[GGA-PBEsol] CdHgSe2 [P-4m2], 3 + 3 superlattice: atomic volume = 29 Å^3/atom
[PET-MAD-S 1.6 (machine-learned potential)] BaPbZn2Sb2F2 [P4mm], 1 + 1 superlattice: E_form = -1.5 eV atom⁻¹